Computed values

At the DFT-PBEsol level, Ti₃Nb₂C₂N₃(110) in I4/mmm, #139 (film thickness 8.6 Å) shows a vacuum work function of 3.23 eV.
At the DFT-PBEsol level, ZrNbRu₂(110) in Fm-3m, #225 (film thickness 9.0 Å) shows a vacuum work function of 4.32 eV.
According to DFT (r2SCAN), the (100) surface of LaRuFeSi2 in I-4m2 (6.2 Å film) (remark: doubtful) has a vacuum work function of 3.77 eV.
According to hybrid DFT (HSE06), TaNb₂Mo₃(100) in Cmm2, #35 (film thickness 9.6 Å) has a vacuum work function of 3.57 eV.
At the DFT-PBEsol level, Mg₂LaPd₂(100) in I4/mmm, #139 (film thickness 8.2 Å) shows a vacuum work function of 3.59 eV.
According to hybrid DFT (HSE06), TiTaSn(001) in I4/mmm, #139 (film thickness 7.3 Å) has a vacuum work function of 4.17 eV.
According to r2SCAN+D4, the (0001) surface of Ag2Al3 in R-3m (10.8 Å film) has a vacuum work function of 4.38 eV.
At the r2SCAN+SOC level, Y₅TeSe₅(100) in C2/m, #12 (film thickness 12.2 Å) shows a vacuum work function of 3.16 eV.
According to GAM, SrNiCuSi(11-20) in P-6m2, #187 (film thickness 10.1 Å) has a vacuum work function of 3.20 eV.
According to r2SCAN+SOC, the (001) surface of MgIn8 in I4/mmm (4.9 Å film) has a vacuum work function of 4.27 eV.
At the hybrid DFT (HSE06) level, alpha-USi₂(100) (film thickness 5.8 Å) shows a vacuum work function of 3.76 eV. Measurements on USi2 (phase not stated) find a work function of 3 eV (thermionic emission).
At the r2SCAN+SOC level, the (11-20) surface of InSnBi in P3m1 (8.5 Å film) shows a vacuum work function of 4.06 eV.
At the hybrid DFT (HSE06) level, Cu₅Al₂Si(100) in I4/mmm, #139 (film thickness 7.5 Å) (remark: doubtful: the cells may differ in a second way, such as a distortion that only some of them made, so their differences needn't come from the stated change) shows a vacuum work function of 4.21 eV.
At the DFT (LDA) level, LaIrAl₂(11-20) in R3m, #160 (film thickness 8.7 Å) shows a vacuum work function of 3.93 eV.
According to r2SCAN+rVV10, the (100) surface of CaNiCN in P4/nmm (6.8 Å film) has a vacuum work function of 3.00 eV.
At the r2SCAN+SOC level, TaMo₃C₂N₂(11-20) in P-6m2, #187 (film thickness 7.2 Å) shows a vacuum work function of 3.99 eV.
According to DFT-PBEsol, TiNiSi(10-10) in P-62m, #189 (film thickness 15.7 Å) has a vacuum work function of 3.67 eV.
According to rMS-RPBEl, FePd₂Au(110) in P4/mmm, #123 (film thickness 5.9 Å) has a vacuum work function of 4.71 eV.
At the hybrid DFT (HSE06) level, TiBi₄(001) in C2/c, #15 (film thickness 4.5 Å) shows a vacuum work function of 4.00 eV.
At the hybrid DFT (HSE06) level, Ti₃Ta₂Ru₄Co(110) in P4mm, #99 (film thickness 8.6 Å) shows a vacuum work function of 4.62 eV.
At the DFT (r2SCAN) level, Sc₂IrO₆(001) in P4₂/mnm, #136 (film thickness 4.7 Å) shows a vacuum work function of 3.52 eV.
According to DFT-PBEsol, KAu₃Sn₃(100) in Pmmn, #59 (film thickness 9.3 Å) has a vacuum work function of 3.92 eV.
According to DFT (r2SCAN), YNiP₂(100) in I-4m2, #119 (film thickness 9.4 Å) has a vacuum work function of 3.93 eV.
According to DFT-PBEsol, the (010) surface of V5Ir in Cmmm (18.7 Å film) has a vacuum work function of 4.77 eV.